DFT results

orthorhombic (Pca2_1) Hf0.5Zr0.5O2(001) ferroelectric capacitor with W(110) electrodes at zero bias, 8 cation planes thick, ordered alloy, bcc W strained to fit the film, single domain, polarization counted from cubic fluorite, with Si in place of all the outermost cations at its top interface, polarized toward the top interface, planes counted from the interface that the polarization points away from / r²SCAN+rVV10 (remark: not checked against measurements) / out-of-plane polar cation–anion displacement δ_z in cation plane 2: 0.26 Å / out-of-plane polar cation–anion displacement δ_z in cation plane 3: 0.28 Å / out-of-plane polar cation–anion displacement δ_z in cation plane 4: 0.28 Å / out-of-plane polar cation–anion displacement δ_z in cation plane 5: 0.28 Å / out-of-plane polar cation–anion displacement δ_z in cation plane 6: 0.29 Å / out-of-plane polar cation–anion displacement δ_z in cation plane 7: 0.31 Å
orthorhombic (Pca2_1) Hf0.5Zr0.5O2(001) ferroelectric capacitor with Ir(110) electrodes at zero bias, 8 cation planes thick, ordered alloy, fcc Ir strained to fit the film, abrupt single-domain model, polarization counted from cubic fluorite, polarized from bottom to top, with one O vacancy in the outermost layer at the top interface, one per 79 Å², neutral cell, planes counted from the interface that the polarization points away from / r²SCAN+rVV10 (remark: not checked against measurements) / out-of-plane polar cation–anion displacement δ_z in cation plane 2: 0.30 Å / out-of-plane polar cation–anion displacement δ_z in cation plane 3: 0.31 Å / out-of-plane polar cation–anion displacement δ_z in cation plane 4: 0.31 Å / out-of-plane polar cation–anion displacement δ_z in cation plane 5: 0.31 Å / out-of-plane polar cation–anion displacement δ_z in cation plane 6: 0.32 Å / out-of-plane polar cation–anion displacement δ_z in cation plane 7: 0.32 Å
zero-bias junction of FE Hf0.5Zr0.5O2(001) (Pca2_1) with Ta-terminated TaN(111) on both sides, 8 cation planes thick, ordered alloy, rock-salt TaN strained to fit the film, abrupt single-domain model, polarization counted from cubic fluorite, polarized from bottom to top, with one O moved from the film's outermost layer into the electrode at the bottom interface, one per 79 Å², neutral cell, planes counted from the interface that the polarization points away from / r²SCAN+rVV10 (remark: not checked against measurements; an electrode reconstructed; the defect is spread over several sites) / out-of-plane polar cation–anion displacement δ_z in cation plane 2: 0.31 Å / out-of-plane polar cation–anion displacement δ_z in cation plane 3: 0.32 Å / out-of-plane polar cation–anion displacement δ_z in cation plane 4: 0.32 Å / out-of-plane polar cation–anion displacement δ_z in cation plane 5: 0.33 Å / out-of-plane polar cation–anion displacement δ_z in cation plane 6: 0.33 Å / out-of-plane polar cation–anion displacement δ_z in cation plane 7: 0.32 Å
orthorhombic (Pca2_1) Hf0.5Zr0.5O2(001) ferroelectric capacitor with Mo(110) electrodes at zero bias, 8 cation planes thick, ordered alloy, bcc Mo strained to fit the film, abrupt single-domain model, polarization counted from cubic fluorite, with Ta in place of all the outermost cations and 1/2 O added for each outermost cation at its top interface, polarized toward the top interface, planes counted from the interface that the polarization points away from / r²SCAN+rVV10 (remark: not checked against measurements) / out-of-plane polar cation–anion displacement δ_z in cation plane 2: 0.26 Å / out-of-plane polar cation–anion displacement δ_z in cation plane 3: 0.28 Å / out-of-plane polar cation–anion displacement δ_z in cation plane 4: 0.28 Å / out-of-plane polar cation–anion displacement δ_z in cation plane 5: 0.28 Å / out-of-plane polar cation–anion displacement δ_z in cation plane 6: 0.29 Å / out-of-plane polar cation–anion displacement δ_z in cation plane 7: 0.29 Å
zero-bias junction of FE Hf0.5Zr0.5O2(001) (Pca2_1) with Ti-terminated TiN(111) on both sides, 8 cation planes thick, ordered alloy, rock-salt TiN strained to fit the film, abrupt single-domain model, polarization counted from cubic fluorite, with 1/2 O removed for each outermost cation at its top interface, polarized away from the top interface, planes counted from the interface that the polarization points away from / r²SCAN+rVV10 (remark: not checked against measurements; the film became distorted at an interface) / out-of-plane polar cation–anion displacement δ_z in cation plane 2: 0.24 Å / out-of-plane polar cation–anion displacement δ_z in cation plane 3: 0.25 Å / out-of-plane polar cation–anion displacement δ_z in cation plane 4: 0.25 Å / out-of-plane polar cation–anion displacement δ_z in cation plane 5: 0.25 Å / out-of-plane polar cation–anion displacement δ_z in cation plane 6: 0.25 Å / out-of-plane polar cation–anion displacement δ_z in cation plane 7: 0.17 Å